Computed values

Compound; Symmetry; System; Functional; Remark; ²⁷Al isotropic hyperfine coupling constant [MHz]; ²⁷Al anisotropic hyperfine constant b (A∥ = a + 2b) [MHz]
w-aluminum nitride; -; Ga substitutional on Al adjacent to the H interstitial (Ga(Al)–H(i)), charge 0, spin 1/2, about Cs symmetry, nucleus: Al with 4 N at 1.88 to 1.90 Å, 3.97 Å from the atom with the most spin; r2SCAN on HSE06 geometries; "this charge is never the stable one; the isotropic part lacks core polarization"; 27.9; 2.82
α-alumina; R-3c; Hf substitutional on Al adjacent to an Y substitutional on Al (Hf(Al)–Y(Al)), charge 0, spin 1/2, about C3 symmetry, nucleus: Al with 6 O at 1.84 to 2.01 Å, 3.53 Å from the atom with the most spin, mean of 3 alike; DD-PBE0 on HSE06 geometries; the isotropic part lacks core polarization; 3.09; 0.51